{"formula": "amorphous phase of InGaZnO4 (270 K/ps quench)", "case": "In atom (neighbours O at 2.07, 2.09, 2.09 and 2.10 Å; nearest metal Ga at 3.17 Å; 2.27 Å from the defect) at an O vacancy (charge +1; the missing O was bonded to 2 In and 1 Ga; nearest metals Ga at 2.0 Å, In at 2.3 Å, In at 2.6 Å, Zn at 2.8 Å and In at 3.1 Å)", "xc": "LAK on r2SCAN geometries", "remark": "not checked against measurements; a learned potential made the glass; the isotropic part lacks core polarization; this form is never the stable one in HSE06", "¹¹⁵In Fermi contact hyperfine coupling [MHz]": 938, "principal hyperfine parameter Aii of ¹¹⁵In (smallest in magnitude) [MHz]": 894, "principal value of A(¹¹⁵In) with the second-largest magnitude [MHz]": 896, "strongest principal hyperfine coupling to the indium-115 nucleus [MHz]": 1023}